Q: What does HSE12s give for the (110) surface of intermetallic Sr2AgBi (Fm-3m) (5.6 Å thick film)?
A: The calculated bandgap is 0.2 eV.

Task: estimate the HSE result for the (010) surface of Sr2Pd2Ga (C2/c) (11.9 Å film).
Answer: calculated bandgap 0.0 eV

Q: What does r²SCAN give for the (001) surface of Ti5O2 (titanium oxide) (C2/c) (10.7 Å thick film)?
A: The calculated bandgap is 0.0 eV.

Q: What does HSE give for the (010) surface of LiCNS (Pnma) (7.3 Å thick film) (remark: doubtful: the cells may differ in a second way, such as a distortion that only some of them made, so their differences needn't come from the stated change)?
A: The calculated bandgap is 5.5 eV.

Task: estimate the N12-SX result for Cu2CdSnSSe3 (Cm).
Answer: calculated bandgap 0.8 eV

Q: What does HSE give for the (10-10) surface of Y3GeTe2 (P-3m1) (11.0 Å thick film)?
A: The calculated bandgap is 0.0 eV.

Q: What does GGA-PBEsol give for intermetallic RhNiCuGa (F-43m)?
A: The calculated bandgap is 0.0 eV.

Q: What does PBEsol+DMFT give for the (100) surface of intermetallic Pt4Ni4Ga (I4/mmm) (7.8 Å thick film)?
A: The calculated bandgap is 0.0 eV.

Q: What does SCAN give for HgSiO3 (R-3c)?
A: The calculated bandgap is 1.8 eV.

Q: What does r²SCAN+SOC give for the (110) surface of intermetallic TiRh8 (I4/mmm) (11.4 Å thick film)?
A: The calculated bandgap is 0.0 eV.

Q: What does HSE give for the (110) surface of intermetallic Pt4Pd5Zn4 (I4/m) (6.8 Å thick film)?
A: The calculated bandgap is 0.0 eV.

Q: What does HSE give for perovskite MnTiO3 (remark: not the ground state)?
A: The calculated bandgap is 2.5 eV.

Task: estimate the GGA-PBEsol result for a (001)-oriented film of intermetallic Ag8Cu (t_film ≈ 11 Å, surface ∥ parent {311}_cubic, outermost Ag → Hg).
Answer: calculated bandgap 0.0 eV

Task: estimate the HISS result for intermetallic Ba5AuAg4 (P4/mmm).
Answer: calculated bandgap 0.0 eV

Task: estimate the r²SCAN+SOC result for the (001) surface of ZrCoGe (P4/nmm) (6.4 Å film).
Answer: calculated bandgap 0.0 eV

Q: What does DD-PBE0 give for RbKScSbTe4 (P2/m)?
A: The calculated bandgap is 1.6 eV.